Computed values

Formula & Space group & System & Functional & Remark & Result \\
\hline
tetragonal Sr2Fe2OSe2F2(001) surface & I4/mmm & terminated by half a layer of Se, with Sr beneath and, on the other side, terminated by half a layer of Se, with Fe2O beneath & r2SCAN meta-GGA & - & mean E_surf 0.92 J/m²; E − E_VBM of occupied surface states 0.16 eV; average of the principal surface stresses (mean of both faces, tension positive) 0.2 N/m \\
C15 MgCu2(111) surface & - & terminated by half a layer of Cu, with Mg beneath & r2SCAN meta-GGA & - & azimuthally averaged tensile surface stress 1.2 N/m \\
rhombohedral Sr3MgIrO6(10-11) surface & R-3c & Sr-terminated, with O beneath and, on the other side, O-terminated, with SrMg beneath & r2SCAN meta-GGA & - & mean E_surf 1.26 J/m²; average of the principal surface stresses (mean of both faces, tension positive) 0.5 N/m \\
monoclinic GaTe & C2/m & Ga vacancy, site 4i at 0.26 0 0.7 & r2SCAN+rVV10 with HSE06 band edges & - & zero-phonon transition energy for hole capture by the q = -2 defect 1.26 eV; Franck–Condon shift for hole capture at charge -2 0.22 eV; average phonon energy ⟨ħω⟩ for hole trapping at a defect of charge -2 11 meV; Huang–Rhys factor (lower bound) for hole capture in the -2 charge state 20.4; classical barrier ΔEb for non-radiative hole capture in the -2 charge state 1.22 eV; Eem (radiative h⁺ capture, initial charge -2) 1.04 eV \\
Sb2Se3 & R-3c & (0001) surface, ending in Sb over 3 Se & r2SCAN+rVV10 & - & out-of-plane displacement of outer antimony atoms (positive away from the slab centre) -0.59 Å \\
monoclinic Bi2P4O13 & C2/c & substitutional N on the O site (N_O), site 4e at 0 0.27 0.25 & r2SCAN with HSE06 band edges & - & E(+/0) - E_VBM 0.80 eV; E_CBM - E(+/0) 5.54 eV; E(0/−) - E_VBM 1.95 eV; E_CBM - E(0/−) 4.38 eV \\
PbxZn1−xTe (x = 0.633) & Fm-3m & random alloy & r2SCAN+rVV10 & The cell didn't keep the structure that is given, since its atoms moved up to 1.5 Å from their sites, so its values are those of a distorted form & heat of formation -0.38 eV per atom \\
Ca2RhNbO6 & P21/c & (10-1) surface, ending in 2 O over O & r2SCAN meta-GGA & - & specific surface energy 1.60 J/m² \\
cubic ordered InAs0.75P0.25 & P-43m & neutral missing P atom (v_P), P-rich & r2SCAN+rVV10 & - & E_form 2.78 eV \\
triclinic C18H12Lu2O14 & P-1 & - & r2SCAN+rVV10 & - & convex hull distance ΔE_hull 130 meV/atom; cohesive energy 5.67 eV per atom; ρ 2.80 g/cc \\
trigonal Fe2ScF9(01-11) surface & P-3m1 & terminated by half a layer of F, with Fe2ScF6 beneath & r2SCAN+U & - & out-of-plane displacement of outer fluorine atoms (positive away from the slab centre) -0.06 Å \\
cubic RuRhZnSn(100) surface & F-43m & terminated by half a layer of ZnSn, with RuRh beneath & r2SCAN meta-GGA & - & specific surface energy 2.21 J/m² \\
rhombohedral Ba6In5N(10-14) surface & R-3c & Ba-terminated, with Ba and 2 In beneath & r2SCAN meta-GGA & - & specific surface energy 0.48 J/m² \\
InGa3N4 & P3m1 & Mg on Ga's site, site 1b at 1/3 2/3 0.26, in equilibrium with the phases into which the crystal would decompose & r2SCAN with HSE06 band edges & - & defect formation energy of the 0 charge state for EF at the valence band edge 1.27 eV; defect formation energy of the -1 charge state for EF at the valence band edge 1.41 eV \\
tetragonal barium yttrium tantalate & - & Y antisite on the Ba site (Y_Ba) & r2SCAN with HSE06 band edges & further charges may be stable & photoluminescence linewidth at room temperature for recombination of a valence-band hole with the defect in charge state 0 0.63 eV \\
monoclinic Mg2NbN3 & C2/c & substitutional Al on the Mg site (Al_Mg) & HSE06 hybrid DFT & further charges may be stable & E(+/0) - E_VBM 2.29 eV; E_CBM - E(+/0) 0.02 eV \\
orthorhombic Ca2SiS4 (calcium thiosilicate) & Pnma & substitutional F on the S site (F_S), site 8d at 0.17 0.54 0.27 & HSE06 hybrid DFT & - & E(+/−) - E_VBM 2.94 eV; E_CBM - E(+/−) 1.31 eV \\
Ru0.5Co0.5 & P63/mmc & random alloy & r2SCAN meta-GGA & - & average volume per atom 12.2 A^3/atom \\
pyrochlore LHO & - & Hf self-interstitial (Hf_i) & DD-RSH-CAM & - & E(4+/3+) - E_VBM 4.97 eV; E_CBM - E(4+/3+) 2.23 eV; E(3+/2+) - E_VBM 5.03 eV; E_CBM - E(3+/2+) 2.17 eV; E(2+/2−) - E_VBM 5.72 eV; E_CBM - E(2+/2−) 1.48 eV \\
triclinic RuSi4P4 & P1 & substitutional S on the P site (S_P), site 1a at 0.16 0.02 0.32 & HSE06 hybrid DFT & - & E(+/−) - E_VBM 1.86 eV; E_CBM - E(+/−) 0.38 eV \\
monoclinic InGaZnO4 (indium gallium zinc oxide) & P2/m & substitutional Sn on the In site next to a missing In atom (Sn_In–v_In), an ordered alloy & r2SCAN meta-GGA & the host may rearrange around Sn_In–v_In(+1) & E(+/−) - E_VBM -0.10 eV \\
monoclinic Y2FeCrO6(10-1) surface & P21/c & O-terminated, with 2 O and Y beneath, from the bulk band edges & r2SCAN+U & - & IP 4.80 eV \\
SrMg2Bi2 & P-3m1 & Bi vacancy & r2SCAN+rVV10 with HSE06 band edges & - & zero-phonon transition energy for hole capture by the q = 0 defect 0.94 eV; Franck–Condon shift for hole capture at charge 0 0.23 eV; average phonon energy ⟨ħω⟩ for hole trapping at a defect of charge 0 20 meV; Huang–Rhys factor (lower bound) for hole capture in the 0 charge state 11.5; classical barrier ΔEb for non-radiative hole capture in the 0 charge state 0.56 eV; Eem (radiative h⁺ capture, initial charge 0) 0.71 eV \\
AgInSeS & Cc & N on S's site, in the growth that favours it most & r2SCAN+rVV10 with HSE06 band edges & - & defect formation energy of the +1 charge state for EF at the valence band edge 4.27 eV; defect formation energy of the 0 charge state for EF at the valence band edge 3.53 eV; defect formation energy of the -1 charge state for EF at the valence band edge 4.07 eV \\